{"compound": "gaseous PtS⁺", "system": "quartet, cation of: platinum monosulfide", "method": "PBE0-D3(BJ)//ωB97X-D3(BJ)", "remark": "the doublet is spin-contaminated, so the true gap may differ much", "Eel(doublet) − Eel(quartet) [eV]": 0.16}
{"compound": "interstitial O atom in the vicinity of the a-Al2O3/a-InGaZn4O7 interface", "system": "5.4 Å into the amorphous Al2O3 from interface 2, bonded to 1 O at charge +2, bonded to 4 Al at charge -2", "method": "TASK", "remark": "one site in one model; the defect moves or rebonds away from this site; not converged with the cell's size; its depth differs with its charge; the same calculation in HSE06 missed its lab check", "spacing of the (q/q−1) and (q+1/q) charge transition levels, U_eff = ε(q/q−1) − ε(q+1/q), at q = -1 [eV]": -0.55}
{"compound": "substitutional B atom in the top layer of Al(111)", "system": "B relaxes off the site", "method": "RPBE on rescaled rev-vdW-DF2 geometries", "remark": "the same calculation in rev-vdW-DF2 missed its lab check on pure metals", "substitution energy of B for Al (B referenced to gas-phase BH3 minus 3/2 H2, Al to solid Al) [eV]": 0.80, "segregation energy E_seg with respect to the same type of site at a depth of 4.7 Å (negative if this site is favoured) [eV]": -0.18}
{"compound": "clean (110) surface of tungsten", "system": "reaction Mo(MeCp)(CO)2(NO) → Mo(MeCp)(CO)(NO)* + CO* (Mo(MeCp)(CO)2(NO) = dicarbonyl(methylcyclopentadienyl)(nitrosyl)molybdenum) at a full inhibitor layer of acetic acid (bound by AcOH → C2H3O2* + ½ H2; 7.4 per nm²), 1.48 nm² cell", "method": "optB88-vdW//r2SCAN+rVV10", "remark": "not checked against measurements; the inhibitors move aside, over an unknown barrier", "transition-state energy relative to the separated reactants [eV]": 1.44, "energy barrier with respect to the adsorbed state [eV]": 2.09, "increase in TS energy caused by the inhibitor, relative to the uninhibited surface, each at its best site [eV]": 7.01}
{"compound": "gas-phase reaction TiCp2Cl2 + SiH4 → TiCp2HCl + SiH3Cl", "method": "PBE0-D3(BJ)", "remark": "not checked against measurements", "reaction enthalpy change, ΔH_rxn (298 K) [kJ/mol]": 29.5, "ΔS_rxn at 298 K and 1 bar [J/(mol K)]": 25}
{"compound": "gas-phase reaction SiCl(CH3)3 + Si(CH3)(OSiH3)3 → Si(CH3)4 + SiCl(OSiH3)3", "system": "second reactant: a molecular model of a methyl; surface modeled: a low-k organosilicate", "method": "r2SCAN-D4//ωB97X-D3(BJ)", "remark": "not checked against measurements; another of the model's groups binds in the highest saddle, which may lie too low", "H(TS) − ΣH(isolated starting reactants) at 298 K for step 1 of 2 on the singlet path [kJ/mol]": 215.4}
{"compound": "amorphous HfO2 surface with an OH density of 6.7 nm⁻²", "system": "reaction O-H* + MoCl5 → O-MoCl4* + HCl, 1.19 nm² cell", "method": "ωB97M-V//r2SCAN+rVV10", "remark": "not checked against measurements; one patch of a glass that a learned potential made; other bonds change too", "ΔE, separated reactants → adsorbed products [eV]": -2.41, "net reaction energy with reactants and products at infinite separation [eV]": -1.87, "desorption energy of the gaseous by-product [eV]": 0.54}
{"compound": "O + La system (two neutral atoms in free space)", "system": "lowest electronic state found, classical scattering by the repulsive part of the potential, O striking La at rest, by laboratory energy", "method": "scalar-relativistic r2SCAN", "remark": "not checked against measurements", "stopping cross section due to elastic nuclear collisions at 112 eV [eV Å²]": 61.5, "stopping cross section due to elastic nuclear collisions at 335 eV [eV Å²]": 117, "stopping cross section due to elastic nuclear collisions at 1115 eV [eV Å²]": 192}
{"compound": "the gas-phase dissociative ionization e⁻ + ClCO → CO + Cl⁺ + 2 e⁻", "method": "ωB97M-V//ωB97X-D3(BJ)", "remark": "not checked against measurements", "thermochemical threshold at 0 K [eV]": 13.28}
{"compound": "Pb interstitial in a-Si3N4", "system": "charge +2, Fermi level at mid-gap, mean over cells' lowest sites", "method": "PBEsol on r2SCAN geometries", "remark": "not checked against measurements; a learned potential made the glass; the guest binds to a flaw of the glass in some cells", "dissolution energy relative to bulk Pb [eV]": 2.24, "solution energy referenced to the isolated Pb atom [eV]": -1.11}
{"compound": "Y/F co-doped ZrO2 (antipolar o-phase, Pbca, 6.25% Y on cation sites, 3.12% F on anion sites)", "system": "stress-free, one quasi-random Zr30Y2O62F2 cell", "method": "HSE06 on r2SCAN+rVV10 geometries", "remark": "not checked against measurements", "theoretical energy band gap (counting any defect levels) [eV]": 5.45}
{"compound": "aqueous F⁻ attack on cluster-modeled low-k organosilicate (Si(OSiH3)3-CH3) with Si-C bond rupture", "system": "3 further explicit waters, etchant at 1 mol/L, associative path", "method": "ωB97M-V/C-PCM//B3LYP-D4", "remark": "this method missed its lab check", "ΔGRC relative to isolated reactants (T = 25 °C) [kJ/mol]": 48.1, "ΔG‡(TS1) vs. separated reactants (Si–F formation, 25 °C) [kJ/mol]": 57.4, "ΔG(separated reactants → intermediate adduct) at 25 °C [kJ/mol]": 44.1, "Gibbs energy of the second transition state relative to the separated reactants (Si-O forms, Si-C breaks and H transfer, 25 °C) [kJ/mol]": 184.1, "Gibbs free energy of the product complex relative to the separated reactants at 25 °C [kJ/mol]": -67.6}
{"compound": "the reaction Al(C2H5)2* + TaCl5* → Al(C2H5)2Cl* + TaCl4* on Al-terminated Al3Ta(110)", "method": "rev-vdW-DF2", "remark": "this method puts whole depositions too far uphill; the program warned about an electronic state", "reaction energy at infinite separation of the adsorbed species [eV]": -1.43}
{"compound": "gas-phase dissociative ionization e⁻ + AlMe(OMe) → AlMe⁺ + OCH3 + 2 e⁻", "method": "B2GP-PLYP-D3(BJ)//ωB97X-D3(BJ)", "remark": "not checked against measurements", "thermochemical threshold at 0 K [eV]": 11.11}
{"compound": "the aqueous reaction HF + SiF2(OH)(SiH3) → SiF3(OH) + SiH4", "system": "undissociated molecules at 1 mol/L in pure water, no explicit solvent", "method": "LC-ωPBE-D3(BJ)/SMD//B3LYP-D4", "remark": "checked against only a few measurements; the continuum hydrates HF too weakly", "G(products) − G(reactants) at 25 °C [kJ/mol]": -128.7}
{"compound": "CH3CH2CH3 adsorbed on Si-terminated IrSi(011) (axes b < a < c)", "method": "rev-vdW-DF2", "remark": "this method missed its lab check on binding energies", "Gibbs free energy change on adsorption (harmonic) at 200 °C and 10 Pa [eV]": 0.71, "Gibbs free energy change on adsorption (harmonic) at 300 °C and 10 Pa [eV]": 0.93, "Gibbs free energy change on adsorption (harmonic) at 400 °C and 10 Pa [eV]": 1.14}